Computed values

When Mg2ZnCd3O6 (Cm) is calculated with MACE-MPA-0 (machine-learned potential), the bulk modulus is 98 GPa.
When Hf3WO8 (P1, #1) is calculated with CHGNet 0.3.0 (machine-learned potential), the bulk modulus is 175 GPa.
We ran GGA-PBE on ZrTiInN (P-6m2, #187) and found that its bulk modulus is 133 GPa.
We ran SevenNet-l3i5 (machine-learned potential) on Mg3CdZn4O8 (R-3m, #166) and found that its bulk modulus is 159 GPa.